DFT results

Within r2SCAN+rVV10, Tl2RhCl6 (space group R-3) is found to have a total magnetic moment per atom of 0.10 μB/atom.

NiIr3 (space group Imm2) was studied in r²SCAN, where its elastic stiffness C11 equals 571 GPa, its elastic stiffness C12 equals 206 GPa, its elastic stiffness C13 equals 200 GPa, its elastic stiffness C22 equals 576 GPa, its elastic stiffness C23 equals 208 GPa and its elastic stiffness C33 equals 538 GPa.

Y$_2$Rh$_5$Zn$_2$In (space group No. 127) was studied in r²SCAN, where its average Bader volume per Y atom equals 14.3 Å^3, its average Bader volume per Rh atom equals 19.8 Å^3, its average Bader volume per Zn atom equals 11.9 Å^3 and its average Bader volume per In atom equals 17.0 Å^3.

Ca$_2$CdN$_2$ (space group No. 139) was studied in r²SCAN, where its average volume per atom equals 17.1 Å³ per atom.

Within r2SCAN+U, ZnFe(CO$_3$)$_2$ (space group No. 2) is found to have a total magnetic moment per atom of 0.00 μB/atom.

Within r²SCAN, Mg$_{12}$AuIn$_3$ (space group No. 123) is found to have a wavelength of the reflectance dip of 480 nm and a dip reflectivity R$_{dip}$ of 79 %.

Within r2SCAN+U, KCeCu2Cl8 (space group P-1) is found to have a zz component of the K electric-field-gradient tensor in its principal axis system of -1.55 ×10²¹ V/m², a K-site field-gradient asymmetry parameter of 0.26, a magnitude of the K quadrupole coupling constant of 2.26 MHz, a highest NQR transition frequency for K of 1.14 MHz, a zz component of the Cu electric-field-gradient tensor in its principal axis system of -8.38 ×10²¹ V/m² and a Cu-site field-gradient asymmetry parameter of 0.20.

AlVMoO$_6$ (space group No. 102) was studied in r2SCAN+U, where its electron effective mass m* equals 4.10 m_e.